Calculated properties

Formula, Symmetry, Case, Method, Remark, Result, measured
rock-salt InN, Fm-3m, "-2.4% biaxial strain in the (110) plane, other dimensions held", r2SCAN, -, E_strained − E_unstrained 21.89 meV atom⁻¹; mean biaxial stress (tension positive) -12.27 GPa, -
Sr₃Y₄O₉, R3, -, HSE06, -, formation enthalpy -3.32 eV/atom, -
InGa₂Sb₃, I-4m2, at 2 GPa, r2SCAN, -, ΔV/V -3.597 %, -
ilmenite-type NaNbO₃, -, "+2% biaxial strain in the (0001) plane, other dimensions held", PBEsol, -, static dielectric constant 15.6, unstrained NaNbO3 (Pbcm): static permittivity 600 (single crystal)
ScZrP₂, P4/mmm, -, PBEsol, without LO-TO splitting, ω_max(Γ) 349 cm-1, -
Mo₂WN₆, C222, -, BEEF-vdW, -, shear modulus (VRH average) 19.34 GPa; E_VRH 54.38 GPa; highest zone-center phonon frequency of the computed cell 1116 cm-1; energy relative to the composition-weighted average of WN₂ and MoN₂ in their P6422 forms 2.999 meV atom⁻¹; Poisson's ratio (Voigt–Reuss–Hill average) 0.406; polycrystalline longitudinal elastic wave velocity vl 5.498 km s⁻¹, -
Hg3Zn3SeTe5, P3m1, -, LDA, doubtful: it includes the strain energy of another functional's geometry, formation enthalpy -0.24 eV/atom, -
CdB2PbO6, R-3, +1.2% biaxial strain in the (10-10) plane, r2SCAN, -, calculated band gap 1.65 eV, -
CsRhSe₂, P-3m1, -, PET-OMat-S (machine-learned potential), -, atomic volume 26.3 Å^3/atom, -
Zn3InAlSe3S3, P1, -, PBEsol+D3(BJ), -, hole effective mass mh* harmonically averaged over directions 0.700 m0, -
Zr3BN, R32, -, PBEsol, -, atomic volume 15.1 Å^3/atom, -
Mo₂C, P-31m, -, PBEsol, -, formation enthalpy -0.19 eV/atom, "Mo2C (β, hexagonal, P63/mmc): formation enthalpy -46 kJ/mol, or -0.159 eV/atom (298 K)"